First-principles data

With HSE06, we obtain for Co substituting for Cr in YbCr4Al8 (I4/mmm, #139) (Co doping level: 25%) a density of states N(E) averaged over approximately EF ± 0.4 eV of 0.315 states/eV per atom, a DOS spin polarization near EF of -8.76 %, a total spin magnetic moment of the cell of 7.456 Bohr magnetons and a maximum local spin moment of 3.030 Bohr magnetons.